orthorhombic Ti2ZnAl3 (space group Cmmm) by DFT-r2SCAN -> CIELAB lightness L* 79, CIELAB a* (+ red, − green) -2, b* 7, C*_ab 7
tetragonal Sr2Mg3AlSn4 (space group P-4m2) by DFT-r2SCAN -> average atomic basin volume of strontium from Bader analysis 22.4 Å3, average atomic basin volume of magnesium from Bader analysis 7.9 Å3, average atomic basin volume of aluminum from Bader analysis 20.2 Å3, average atomic basin volume of tin from Bader analysis 46.7 Å3
cubic MgZrFe4 (space group F-43m) by DFT-r2SCAN -> imaginary dielectric function ε_2 (interband only) at 3 eV 18, imaginary dielectric function ε_2 (interband only) at 5 eV 8.3
AgNiTe (space group F-43m) by DFT-r2SCAN -> calculated band gap in the presence of spin-orbit coupling 0.00 eV
rhombohedral TlLa(SO4)2 (space group R-3m) by r2SCAN shifted to the HSE06 gap -> direct absorption onset at α = 1 μm⁻¹ 6.87 eV, calculated absorption onset energy minus bandgap 0.10 eV, direct absorption onset at α = 10 μm⁻¹ 7.13 eV, absorption coefficient at 589 nm from direct transitions 0.00 per μm, ideal PCE at 0.5 μm absorber thickness (direct transitions only) 0.0 %
NiGaAlO4 (space group Imma) by r2SCAN+U -> C44 137 GPa, C55 127 GPa, C66 73.0 GPa
tetragonal MnRhTaO6 (space group P4_2nm) by r2SCAN+U -> electron mass m* in the basal (ab) plane 1.3 m_e, effective mass of electrons along the crystallographic c axis 3.9 m_e
tetragonal Hf2MnIr (space group P4/mmm) by DFT-r2SCAN -> mean imaginary part of the interband dielectric function from 800 to 2500 nm 34